Simulation summary

DFT (r2SCAN) predicts that Cu₂GaBSe₄ (space group I4̄, #82) has an electronic permittivity of 9.01, an ionic permittivity of 1.92, a refractive index of 3.00, a birefringence of 0.013, a reflectance below the gap of 0.250 and an electronic polarisability of 26.8 Å³ per formula unit. In experiments on NaNO3 (R-3c), the refractive index is 1.5 (nitratine, at 589 nm, mean refractive index) and the size of the birefringence is 0.251 (soda-niter, single crystal, at 589 nm). DFT (r2SCAN) predicts that soda niter (NaNO₃) has an electronic permittivity of 2.21, an ionic permittivity of 3.10, a refractive index of 1.49, a birefringence of 0.219, a reflectance below the gap of 0.038 and an electronic polarisability of 4.17 Å³ per formula unit.